SnPS3 in R-3, 2D form, 2-layer slab by r2SCAN+rVV10 => cleavage energy Ecl 0.24 J/m²
CdZn4SeTe4 in R3m by PBEsol => conduction-band effective mass 0.08 m_e